Calculated properties

An O atom (bonded to 3 Ga at 1.88 to 2.05 Å) in amorphous In-Ga oxide (In:Ga = 1:5) (defect-free, quenched sample 1) was studied in r2SCAN meta-GGA (remark: such values missed their lab check; a learned potential made the glass), where its quadrupole coupling C_Q of ¹⁷O equals 3.06 MHz and its field-gradient asymmetry η equals 0.47.

Within r2SCAN meta-GGA, an O atom (bonded to 4 In; 2.94 Å from the defect) at an O vacancy holding one H (charge +1; as H on metal; the missing O was bonded to 1 In and 2 Ga; nearest metals Ga at 1.7 Å, In at 2.2 Å, Ga at 2.4 Å, Ga at 2.7 Å and Ga at 3.5 Å) in amorphous In-Ga oxide (In:Ga = 3:1) (remark: such values missed their lab check; a learned potential made the glass) is found to have a quadrupole coupling C_Q of ¹⁷O of 2.72 MHz and a field-gradient asymmetry η of 0.86.

The vacancy-oxygen pair (V_C–O_C) in 4H-silicon carbide (4H polytype, charge -1, spin 1/2, on the hexagonal site of C and the quasi-cubic site of C, about Cs symmetry, nucleus: Si with 3 C at 1.90 to 1.97 Å and 1 Si at 2.42 Å, 2.42 Å from the atom with the most spin, mean of 2 alike) was studied in HSE06 hybrid DFT, where its net spin on the atom (in its Voronoi cell) equals 0.114 electrons, its net s spin on the atom (in its PAW sphere) equals 0.011 electrons, its net p spin on the atom (in its PAW sphere) equals 0.025 electrons and its net d spin on the atom (in its PAW sphere) equals 0.007 electrons.

gaseous HfEt(NMe2)2⁺ (singlet, rearranged, cation of: bis(dimethylamido)(ethyl)hafnium) was studied in ωB97X-D3(BJ), where its shortest Hf-C distance equals 2.181 Å and its shortest Hf-N distance equals 1.983 Å.

Within r²SCAN-D4/SMD//B3LYP-D4 with 12 explicit outer waters, the aqueous equilibrium [TiOCl2(OH)2(H2O)]²⁻ + Cl⁻ + H⁺ ⇌ [TiOCl3(OH)]²⁻ + 2 H2O (remark: not checked against measurements, and ωB97M-V/SMD's mean absolute error on binding constants is 1.8 log units; a species often fell apart among outer waters) is found to have a log10 of the equilibrium constant at 25 °C of -2.1.

Within optB88-vdW//rev-vdW-DF2, CH3CH2CH2CH3 on Al-terminated γ-TiAl(110) (remark: the same calculation in rev-vdW-DF2 missed its lab check) is found to have an adsorption energy (negative if bound) of -0.42 eV and a formation energy (against CH4(g) and H2(g)) of 1.54 eV.

perovskite SrTiO3 with 6 Ti replaced by Hf in a supercell of 8 formula units (single quasirandom configuration, fully relaxed at zero pressure) was studied in DFT-LDA (remark: not checked against measurements), where its energy relative to 0.25 perovskite SrTiO3 + 0.75 perovskite SrHfO3 equals 57.7 meV per formula unit.

wurtzite GaN with substitutional Mg (4.17% of cations) and substitutional O (4.17% of anions) (fully relaxed, single Ga46Mg2N46O2 SQS, single domain) was studied in GGA-PBEsol (remark: not checked against measurements), where its piezoelectric constant e33 equals 0.79 C/m², its piezoelectric constant e31 equals -0.44 C/m², its piezoelectric constant e15 equals -0.30 C/m² and its piezoelectric constant e31,f of a clamped film equals -0.65 C/m².

the fourth transition state in the aqueous cleavage of the Si-O bond of Si(OH)F2-OSiH3 (a cluster model of SiO2) by water (helped by NH4⁺) (3 further explicit waters, etchant at 1 mol/L, associative path; at this point: Si-O breaks) was studied in ωB97M-V/SMD//B3LYP-D4, where its Si-O Wiberg bond order (bond to the leaving group) equals 0.26, its intrinsic atomic orbital charge on the central Si equals 1.99 e and its intrinsic atomic orbital charge on the leaving O equals -0.86 e.

monoclinic P21/c Hf0.5Zr0.5O2 with 6.25% cation-site Y doping and 1.56% of O sites vacant for charge compensation (εxx = εyy = +1% referred to the polar phase's (111) plane, this phase's own lowest-energy orientation, one SQS realization, Hf15Zr15Y2O63) was studied in HSE06 on r²SCAN+rVV10 geometries (remark: not checked against measurements; the monoclinic phase is strongly distorted), where its highest filled level relative to the polar Pca21 film's (aligned at the anions) equals -0.12 eV and its lowest empty level relative to the polar Pca21 film's (aligned at the anions) equals 0.40 eV.

a free pair of neutral helium and molybdenum atoms (zero of energy at infinitely separated atoms, lowest electronic state obtained) was studied in scalar-relativistic MP2 (remark: not checked against measurements), where its interaction energy (0.07 Å apart) equals 9956.1 eV, its interaction energy (0.1 Å apart) equals 5812.7 eV, its interaction energy (0.125 Å apart) equals 4023.0 eV, its interaction energy (0.15 Å apart) equals 2914.6 eV, its interaction energy (0.2 Å apart) equals 1698.6 eV and its interaction energy (0.25 Å apart) equals 1101.6 eV.

the gas-phase ligand exchange Ir(hfac)(CO)2 + AlH3 → IrH(CO)2 + AlH2(hfac) (hfac: hexafluoroacetylacetonate) was studied in ωB97M-V//ωB97X-D3(BJ) (remark: not checked against measurements), where its transition-state enthalpy at 298 K (relative to the separated reactants, singlet path, step 2 of 2) equals -114.6 kJ/mol.

Within transition-state theory on r²SCAN+rVV10 with PBEsol's prefactor, the W monomer on a monolayer of Ti strained pseudomorphically to Ta(110) (remark: not checked against measurements; the program warned about an electronic state; the added element's arrangement is assumed; the prefactor is assumed, and may be tenfold off) is found to have a rate per path of exchange with a surface atom (25 °C) of 0.031 s⁻¹, a rate per path of exchange with a surface atom (100 °C) of 21 s⁻¹, a rate per path of exchange with a surface atom (250 °C) of 35000 s⁻¹ and a rate per path of exchange with a surface atom (400 °C) of 2.2e+06 s⁻¹.

An O atom (bonded to 2 In and 1 Zn; 3.60 Å from the defect) at an O vacancy (charge 0; the missing O was bonded to 1 In, 1 Ga and 2 Zn; nearest metals Ga at 1.8 Å, Zn at 1.9 Å, Zn at 2.4 Å, In at 2.5 Å and In at 3.4 Å) in In-Ga-Zn oxide (amorphous, 3:1:2 metal atomic ratio) was studied in LAK on r²SCAN geometries (remark: such values missed their lab check; a learned potential made the glass), where its quadrupole coupling C_Q of ¹⁷O equals 4.94 MHz.

Within r²SCAN+rVV10, the reaction Si-H + H2O → Si-OH + H2 of one molecule with one Si-H bond in amorphous Si44N62H26 (a model of SiN:H at 20 at.% H concentration) (at one 1.48 Å bond picked for a low product, with the attacked Si bonded to 1 H and 3 N, and the leaving H to 1 Si, at the transition state) (remark: the glass is a bond-switching model) is found to have a Bader charge of the attacked Si of 3.06 e, a Bader charge of the leaving H of -0.52 e, a Bader charge of the molecule's O of -1.32 e and a Bader charge of the transferred H of 0.44 e.

Within ωB97X-V, the transition state of the gas-phase reaction MoOCl4 + SiH3OH → Mo(OSiH3)(OH)Cl4 (singlet path; second reactant: a molecular model of a lone silanol, in its smallest model; surface modeled: silica) is found to have a H-O distance (breaking bond) of 1.34 Å, a H-O Mayer bond order (breaking bond) of 0.28, a Mo-O distance (forming bond) of 2.07 Å, a Mo-O Mayer bond order (forming bond) of 0.63, a H-O distance (forming bond) of 1.12 Å and a H-O Mayer bond order (forming bond) of 0.60.

Within r²SCAN+rVV10, wurtzite Al0.75Sc0.25N with substitutional Zn (2.08% of cations) and substitutional O (2.08% of anions) (σ = 0, Al35Sc12ZnN47O SQS (one configuration), homogeneous P reversal, wurtzite → h-BN-like → inverted wurtzite) (remark: not checked against measurements) is found to have a switching barrier of 128.3 meV per formula unit and an energy of the reversed state relative to the start, with the dopants left in place of 11.1 meV per formula unit.

Within r²SCAN+rVV10, monoclinic (P21/c) Hf0.5Zr0.5O2 with Al on 12.5% of the cation sites and compensating vacancies on 3.12% of the O sites (clamped to the polar phase's (111) plane at -2% biaxial strain, in its own lowest orientation, one quasi-random Hf14Zr14Al4O62 cell) (remark: not checked against measurements; the monoclinic phase is strongly distorted) is found to have a mean static permittivity (at fixed strain) of 20.9, a static permittivity normal to the film (at fixed strain, with its long axis at about 55° to the film's normal, its twofold axis at about 55° to the film's normal and the normal within its acute angle) of 19.3, a mean optical permittivity of 4.52, a lowest principal static permittivity (at fixed strain) of 15.5, a middle principal static permittivity (at fixed strain) of 21.4 and a highest principal static permittivity (at fixed strain) of 25.6.

Within r²SCAN+rVV10//rev-vdW-DF2, AlCl on Co(0001) (remark: the same calculation in rev-vdW-DF2 missed its lab check on binding energies) is found to have a harmonic free energy of adsorption at 10 Pa (200 °C) of -1.92 eV, a harmonic free energy of adsorption at 10 Pa (300 °C) of -1.70 eV and a harmonic free energy of adsorption at 10 Pa (400 °C) of -1.47 eV.

An O atom (neighbours In at 2.08 Å (which has 6 O), In at 2.16 Å (5 O), In at 2.26 Å (5 O), In at 2.26 Å (6 O)) in In-Ga-Zn oxide (amorphous, 2:1:1 metal atomic ratio) (defect-free, melt-quenched sample 3, broadened by 1 eV, energy scale aligned to the experimental peak of ZnO) was studied in LAK with a full core hole on r²SCAN geometries (remark: not checked against measurements; a learned potential made the glass), where its peak cross-section of the O K-edge absorption (1st of 3 peaks) equals 0.86 Mb, its peak cross-section of the O K-edge absorption (2nd of 3 peaks) equals 0.71 Mb and its peak cross-section of the O K-edge absorption (3rd of 3 peaks) equals 0.83 Mb.

Within HSE06-D3(BJ)//r²SCAN+rVV10, the reaction SiH3* → SiH2* + H* (decomposition of an adsorbed fragment; the group's H moves to a surface Si atom that is three or more bonds from its site, and its Si atom bonds to a surface Ge atom that is two bonds from its site) at the two atoms of one dimer (Si-SiH3 and Si-H) on otherwise clean Si0.5Ge0.5(001)-2×1 with its in-plane lattice constant fixed to that of Si (strain −2.0%) (slab model with a 2.36 nm² lateral cell) (remark: r2SCAN+rVV10 missed its lab check on barriers; a spin crossing wasn't calculated; a state with two lone dangling bonds may have a lower, spin-polarized form; a structure isn't fully relaxed; one random arrangement of the alloy; the reference surface relaxed to a lower form) is found to have an activation barrier of 1.12 eV and a reverse barrier of 1.26 eV.

a pseudomorphic Mg film on the bare TiC(100) surface was studied in rev-vdW-DF2 (remark: the same calculation in r2SCAN+rVV10 missed its lab check on wetting), where its energy per atom to add monolayer 1 from the unstrained bulk metal (negative if it wets) equals -0.50 eV, its energy per atom to add monolayer 2 from the unstrained bulk metal equals 0.06 eV, its energy per atom to add monolayer 3 from the unstrained bulk metal equals 0.04 eV, its change in surface energy from the first monolayer, against the bulk metal equals -0.85 J/m² and its binding energy per atom of the first monolayer against free atoms (positive if bound) equals 1.87 eV.

Within CCSD(T)//ωB97X-D3(BJ), the removal of NH2 from gaseous InF2(NH2) to leave InF2 (remark: not checked against measurements) is found to have a bond dissociation energy at 0 K of 2.96 eV.

Within rev-vdW-DF2, Ni substituting for one Ru atom in the first layer of the Ru(0001) surface is found to have a height of Ni above the clean surface's top atoms of -0.03 Å, a displacement of Ni from the lattice site of 0.03 Å, a distance from Ni to the nearest Ru of 2.56 Å, a Bader charge of Ni of -0.03 e and a largest displacement of a host atom of 0.02 Å.